According to r2SCAN ΔSCF on r2SCAN+rVV10 geometries, a surface Zn atom (bonded to 3 O, and to Cl of the adsorbate; 1.7 Å below the adsorbate-free surface's top heavy atom) beside intact adsorbed ZrCl4 on bare amorphous InGaZnO4 (coverage 0.86 per nm²) (remark: its lab check passed, but had no case like this; one small patch, and a learned potential made the glass; its calibration, in a metal, may not carry over) has a Zn 2p3/2 binding energy (referenced to the vacuum level of the adsorbate-free surface, calibrated to one measured line) of 1027.73 eV.